Compound; Symmetry; System; Theory; Remark; Result
MgGa2Se2Te2; C2; -; DD-RSH-CAM; -; calculated smallest direct gap 2.621 eV
B2NP; R3m; +3% equibiaxial strain in (10-10); r2SCAN meta-GGA; -; lowest optical phonon at the zone centre (negative if imaginary) 311.5 cm⁻¹
GaAlNP; P3m1; +4.5% [0001] uniaxial strain; r2SCAN meta-GGA; without LO-TO splitting; top optical phonon 620 cm-1
KPH2; Imm2; -; DFT-LDA; doubtful: it includes the strain energy of another functional's geometry; energy of formation -0.32 eV/atom